* hydroxylated monoclinic HfO2(-111), with 2.3 terminal OH and 2.3 bridging OH per nm², surface Hf atom (bonded to 6 O, and to F of the adsorbate; 1.5 Å below the adsorbate-free surface's top heavy atom) beside reacted SF4 (split into F3S (on O) and F (on Hf)), coverage 0.76 per nm²: r²SCAN ΔSCF on r²SCAN+rVV10 geometries (remark: its lab check passed, but had no case like this; other products may be lower; less sure for a transition metal in a compound) Hf 4f7/2 core-level shift with respect to the substrate line 0.05 eV, ΔBE_initial(Hf 4f7/2) vs. substrate peak -0.16 eV, Hf 4f7/2 core-level shift from the substrate line (final-state part only) 0.21 eV